First-principles data

With r2SCAN+rVV10, we obtain for a 6-layer stack of BN in Ab Bc Ab Bc Ab Bc stacking (sites lettered from the bottom, anions in capitals) (remark: not checked against measurements) a proportion of the valence-band-edge state localised in layer 6 from the bottom of 0.00 %, a vacuum-aligned CBM at M (top-side vacuum reference) of -1.068 eV, a layer-projected weight of the conduction band minimum (CBM) on layer 1 from the bottom of 2 %, a layer-projected weight of the conduction band minimum (CBM) on layer 2 from the bottom of 20 %, a layer-projected weight of the conduction band minimum (CBM) on layer 3 from the bottom of 24 % and a layer-projected weight of the conduction band minimum (CBM) on layer 4 from the bottom of 38 %.